Simulation summary

r²SCAN+rVV10 gives Bi2SI (space group R-3m) a mass per unit volume of 7.01 g/cc, a decomposition energy (negative if stable) of 57 meV per atom, a cohesive energy per atom of 2.70 eV atom⁻¹ and a density of states at the Fermi level of 0.04 per eV per atom.
isotropic Eliashberg theory in r²SCAN gives Ag3O (space group P-31m) an isotropic Migdal–Eliashberg critical temperature of 0.0 K.
r²SCAN+rVV10 gives Cu2CrSnS4 (space group I-42m) a mass per unit volume of 4.44 g/cc, a decomposition energy (negative if stable) of 169 meV per atom, a cohesive energy per atom of 3.95 eV atom⁻¹ and a density of states at the Fermi level of 0.07 per eV per atom.
anisotropic Eliashberg theory in PBEsol predicts that Al2CaLi (space group R-3m) has a T_c obtained by solving the anisotropic Eliashberg equations of 0.4 K.
r2SCAN predicts that PtRhO2 (space group R-3m) has a mass per unit volume of 11.54 g/cc, a decomposition energy (negative if stable) of 4 meV per atom, a cohesive energy per atom of 4.91 eV atom⁻¹ and a density of states at the Fermi level of 0.09 per eV per atom.
PBEsol gives Ac2MgHfO6 (space group P21/c) an electronic part of the relative permittivity (ε_el) of 4.73, a frequency of the lowest Γ-point optical mode of 48 cm-1, a highest zone-centre vibrational frequency including the LO shift of 766 cm-1 and a mean wavenumber of the polar vibrational modes of 112 cm-1.
r²SCAN+rVV10 predicts that Na2KBP2 (space group C2/m) has a mass per unit volume of 1.76 g/cc, a decomposition energy (negative if stable) of 20 meV per atom and a cohesive energy per atom of 3.24 eV atom⁻¹.
r2SCAN gives ZrZnAl (space group Imma) (remark: the magnetic order is undecided) a net spin moment of 0.00 Bohr magnetons per atom.
HSE06 gives ZnLaSbO (space group P4/nmm) a calculated lowest direct bandgap of 0.59 eV.
Boltzmann equation in PET-MAD, on a structure that the potential relaxed and DFT didn't gives Th3Cu2As2O4 (space group I4/mmm) (temperature: 300) a wave-like tunneling fraction of κ_L at 300 K from the Boltzmann transport equation with a machine learning potential of 7 %, a relative weight of the four-phonon channel in the scattering of phonons that carry heat, from MLIP-based Boltzmann transport at 300 K of 16 % and a phonon mean free path at 50% cumulative lattice thermal conductivity at 300 K (BTE, machine-learning potential) of 10.3 nm.
r²SCAN+rVV10 predicts that PbMg2F6 (space group P-31m) (remark: without LO-TO splitting) has a maximum zone-center phonon frequency (no LO-TO splitting) of 472 cm-1.
r²SCAN+rVV10 predicts that Bi2YO4I (space group P4/mmm) has a Brillouin figure (n⁷p²/ρv)_max of 592 10⁻⁹ m² s/kg, an orientation-averaged dn/dp of 9.10 10⁻³ per GPa, a highest photoelastic stress coefficient of 17.86 per TPa and a maximum acousto-optical figure of merit n⁶p²/(ρv³) for longitudinal sound waves of 21.22 10⁻¹⁵ s³/kg.
r2SCAN gives MAX-phase InZr2N a net spin moment of 0.00 Bohr magnetons per atom.
r2SCAN predicts that FeTbC2 (space group Amm2) has a V/N of 12.5 A^3/atom.
HSE06 predicts that BiSeBr (space group Pmn2_1) has a calculated energy gap of 1.92 eV. When BiSeBr (Pnma) is measured, the optical gap is 1.54 eV (light polarised E perpendicular to c).
r2SCAN predicts that Sc2MgS4 (space group Fd-3m) has an ε_s of 13.9.